We ran r2SCAN on Ca2EuSbO6 (Pc) and found that its effective density of valence states at 300 K is 6e+20 per cm³, its distance to the next valence band of its spin is 0.00 eV and its distance to the valence top of the other spin is 0.26 eV. When YbBi2O4I (P4/mmm) is calculated with r2SCAN, the hole mass (in the ab plane) is 0.50 m_e. We ran r2SCAN on Cs2EuV4O12 (P4/mmm) and found that its quadrupole coupling size (V) is 4.75 MHz and its highest NQR line (V) is 0.919 MHz. When Sr2CaNbO6 (P2_1/c) is calculated with r2SCAN, the quadrupole coupling size (Ca) is 1.22 MHz, the highest NQR line (Ca) is 0.249 MHz, the field gradient Vzz (Nb) is -2.00 ×10²¹ V/m², the field gradient's asymmetry (Nb) is 0.94, the quadrupole coupling size (Nb) is 15.5 MHz and the highest NQR line (Nb) is 2.38 MHz. We ran r2SCAN shifted to the HSE06 gap on AcCuZnP2 (P3m1) and found that its refractive index at 589 nm (across c) is 4.35 and its refractive index at 589 nm (along c) is 4.55. We ran r2SCAN+U on La2CuMnO6 (C2/m) and found that its Neel temperature is 89 K, its mean field temperature is 164 K, its Curie Weiss temperature is 76 K, its magnon bandwidth is 132 meV, its fastest magnon speed is 3.6 km/s and its slowest magnon speed is 2.8 km/s. We ran r2SCAN on Na5UO2(HSO4)(SO4)3·H2O (P-1) and found that its elastic constant (C24) is 7.8 GPa, its elastic constant (C25) is 1.2 GPa, its elastic constant (C26) is 5.7 GPa, its elastic constant (C34) is 0.0 GPa, its elastic constant (C35) is -10.7 GPa and its elastic constant (C36) is 2.0 GPa. When Nb2VSn (P4_2/mmc) is calculated with r2SCAN, the net magnetic moment is 0.00 μB/atom. We ran r2SCAN on Y2WCoSi2C (Cm) and found that its reflectance (450 nm) is 47 %, its reflectance (550 nm) is 46 %, its reflectance (633 nm) is 48 % and its reflectance (650 nm) is 48 %. We ran r2SCAN on Ta2MnCo3 (R-3m) and found that its field gradient Vzz (Ta) is -0.41 ×10²¹ V/m², its field gradient's asymmetry (Ta) is 0.00, its quadrupole coupling size (Ta) is 31.4 MHz, its highest NQR line (Ta) is 6.74 MHz, its field gradient Vzz (Mn) is -1.74 ×10²¹ V/m² and its field gradient's asymmetry (Mn) is 0.00. When Sr2Au6Ge3 (P-62m) is calculated with r2SCAN, the states at the Fermi level is 0.42 per eV per atom. When La4Au3In (Pmm2) is calculated with r2SCAN, the electrons per atom (filled shells, La 5d) is 2.2, the band centre from the Fermi level (filled shells, La 5d) is -2.05 eV, the electrons per atom (filled shells, La 4f) is 0.2, the band centre from the Fermi level (filled shells, La 4f) is -1.81 eV, the electrons per atom (filled shells, Au 5d) is 9.5 and the band centre from the Fermi level (filled shells, Au 5d) is -4.97 eV.